Calculated properties

crystal, functional, remark, result
amorphous Hf90Zr10 oxide, r2SCAN, a learned potential made the glass, static dielectric constant 22.2
Ge0.3Si0.28Se0.42 glass, r2SCAN, a learned potential made the glass, static dielectric constant 12.6
As–Te glass (10 at.% As and 90 at.% Te), r2SCAN with HSE06's shift, a learned potential made the glass, refractive index at 1550 nm 4.922
As0.06Se0.74S0.2 glass, r2SCAN with HSE06's shift, "a learned potential made the glass; this method failed a lab check: Tauc gap, between like materials", calculated Tauc gap 1.68 eV
Ge0.27As0.22Se0.27S0.24 glass, r2SCAN with HSE06's shift, a learned potential made the glass, refractive index at 1550 nm 2.758
La0.42Ti0.38Al0.2O1.69 glass, r2SCAN with HSE06's shift, a learned potential made the glass, calculated Tauc gap 4.68 eV; refractive index at 633 nm 2.071
Nb0.71Ba0.29O2.065 glass, r2SCAN+rVV10, a learned potential made the glass, density 4.707 g/cm³; Young's modulus 57.1 GPa; mean coordination of the cations 6.33; mean bond length 2.285 Å; formation energy -3.03 eV/atom
Si0.5B0.44Al0.06O1.75 glass, r2SCAN with HSE06's shift, a learned potential made the glass, calculated Tauc gap 8.08 eV; refractive index at 633 nm 1.467
amorphous Ge28Si17Te29Se26, r2SCAN, a learned potential made the glass, static dielectric constant 14.9
Ta0.51Si0.49O2.255 glass, r2SCAN, a learned potential made the glass, static dielectric constant 8.65
Ta0.44Hf0.32Y0.24O2.1 glass, r2SCAN with HSE06's shift, a learned potential made the glass, calculated Tauc gap 4.95 eV; refractive index at 633 nm 2.083
Ta0.61Ti0.28Hf0.11O2.305 glass, r2SCAN, a learned potential made the glass, static dielectric constant 19.5
Ge0.35As0.33Se0.32 glass, r2SCAN+rVV10, a learned potential made the glass, density 4.802 g/cm³; Young's modulus 32.8 GPa; mean coordination 3.05; mean bond length 2.456 Å; formation energy -0.0356 eV/atom
In0.6Zn0.4O1.3 glass, r2SCAN, a learned potential made the glass, static dielectric constant 14.4
Al0.8Zn0.2O1.4 glass, r2SCAN with HSE06's shift, a learned potential made the glass, calculated Tauc gap 4.60 eV; refractive index at 633 nm 1.695
"SiAlBOxNy glass (Si:Al:B = 75:19:6, O:N = 92:8)", r2SCAN with HSE06's shift, a learned potential made the glass, calculated Tauc gap 6.42 eV; refractive index at 633 nm 1.528
amorphous Ti62Ba19Si12Bi7 oxide, r2SCAN+rVV10, a learned potential made the glass, density 4.479 g/cm³; Young's modulus 81.8 GPa; mean coordination of the cations 5.80; mean bond length 2.172 Å; formation energy -3.20 eV/atom
Si0.48Y0.36Al0.16O1.74 glass, r2SCAN, a learned potential made the glass, static dielectric constant 9.01
"AlSiOxNy glass (Al:Si = 56:44, O:N = 68:32)", a learned potential, -, density 2.831 g/cm³; number density 84.24 atoms/nm³; mean coordination of the cations 4.175
Hf0.43Al0.38Sc0.19O1.715 glass, r2SCAN+rVV10, a learned potential made the glass, density 6.603 g/cm³; Young's modulus 159 GPa; mean coordination of the cations 5.79; mean bond length 2.024 Å; formation energy -3.57 eV/atom
"MgSiOxNy glass (Mg:Si = 57:43, O:N = 60:40)", a learned potential, -, density 2.848 g/cm³; number density 85.35 atoms/nm³; mean coordination of the cations 4.428
Si0.5Zn0.39Ti0.11O1.61 glass, r2SCAN+rVV10, a learned potential made the glass, density 3.437 g/cm³; Young's modulus 76.6 GPa; mean coordination of the cations 4.15; mean bond length 1.795 Å; formation energy -2.58 eV/atom
Al0.61Ca0.17B0.14Si0.08O1.455 glass, r2SCAN with HSE06's shift, a learned potential made the glass, calculated Tauc gap 6.02 eV; refractive index at 633 nm 1.634
Ga0.3Ge0.08As0.14Se0.48 glass, r2SCAN with HSE06's shift, "a learned potential made the glass; this method failed a lab check: Tauc gap, between like materials", calculated Tauc gap 1.37 eV